* ordered In₀.₂₅Ga₀.₅Al₀.₂₅As₀.₅P₀.₅ [#6], superlattice, 2/2 stacking: PBEsol mean distance from As to its 4 nearest neighbours 2.479 Å, mean distance from P to its 4 nearest neighbours 2.430 Å
* ordered Ga₀.₇₅Al₀.₂₅P₀.₅As₀.₅ [#8]: r2SCAN mean distance from As to its 4 nearest neighbours 2.436 Å
* ordered Ga₀.₅Al₀.₅Sb₀.₅As₀.₅ [#8], superlattice, 4/4 stacking: PBEsol mean distance from As to its 4 nearest neighbours 2.492 Å, mean distance from Sb to its 4 nearest neighbours 2.628 Å
* Cd₄AsPCl₂ [#6], superlattice, 1/1 stacking: PBEsol mean distance from As to its 4 nearest neighbours 2.563 Å, mean distance from P to its 4 nearest neighbours 2.473 Å
* GaAlAsP [Pm], 1 + 1 superlattice: PBEsol mean distance from As to its 4 nearest neighbours 2.444 Å, mean distance from P to its 4 nearest neighbours 2.372 Å
* MnCoAs₂P₂ [#10], superlattice, 1/1 stacking: PBEsol mean distance from As to its 4 nearest neighbours 2.338 Å, mean distance from P to its 4 nearest neighbours 2.311 Å